DFT results

crystal & space group & case & method & remark & result \\
\hline
ScP & P63/mmc & on the lattice of TiP & DFT (PBEsol) & - & average nearest-neighbor distance 2.452 Å; average of the 6 shortest interatomic distances from the Sc site 2.467 Å \\
HfTi$_{3}$O$_{8}$ & C2/m, No. 12 & +1.2% [001]/[010] shear strain & DFT (r2SCAN) & - & average nearest-neighbor distance 1.964 Å; smallest first-neighbour distance of hafnium 2.054 Å; longest Hf bond length in the first coordination shell 2.063 Å \\
TiSSe & - & 2D slab & DFT (PBE) & - & average nearest-neighbor distance 2.473 Å; separation of the outermost nuclei along the surface normal 3.192 Å; a-axis length 3.468 Å; cell parameter along the b axis 6.016 Å; average of the 6 shortest interatomic distances from the Ti site 2.497 Å \\
CsAgO & I4/mmm, No. 139 & +2% (001) biaxial strain, out-of-plane dimension fixed & DFT (PBE) & - & average nearest-neighbor distance 2.424 Å; smallest first-neighbour distance of oxygen 2.079 Å; longest O bond length in the first coordination shell 2.079 Å \\
orthorhombic tridymite (SiO2) & C2221 & +1.5% uniaxial strain along [100], other dimensions held & DFT (PBE) & - & average nearest-neighbor distance 1.630 Å; smallest first-neighbour distance of silicon 1.624 Å; longest Si bond length in the first coordination shell 1.637 Å \\
TaSiC$_{2}$ & P6$_{3}$mc, No. 186 & +3.6% (0001) biaxial strain, out-of-plane dimension fixed & DFT (PBEsol) & - & average nearest-neighbor distance 2.008 Å; smallest first-neighbour distance of silicon 1.985 Å; longest Si bond length in the first coordination shell 1.986 Å \\
TlGaTi2S6 & Pmm2 & +1.6% biaxial strain in the (001) plane, other dimensions held & DFT (PBEsol) & doubtful & average nearest-neighbor distance 2.336 Å; smallest first-neighbour distance of titanium 2.128 Å; longest Ti bond length in the first coordination shell 2.604 Å \\
SbAsN$_{2}$ & - & 2D slab, biaxially strained in plane by +1.5% & DFT (PBE) & - & average nearest-neighbor distance 1.961 Å; separation of the outermost nuclei along the surface normal 2.452 Å; smallest first-neighbour distance of arsenic 1.909 Å; longest As bond length in the first coordination shell 1.948 Å \\